DFT results

When the gas-phase dissociative ionization e⁻ + ZnMeEt → ZnEt + CH3⁺ + 2 e⁻ is calculated with B2GP-PLYP-D3(BJ)//ωB97X-D3(BJ) (remark: not checked against measurements), the minimum energy thermochemically required for the reaction at 0 K is 12.78 eV.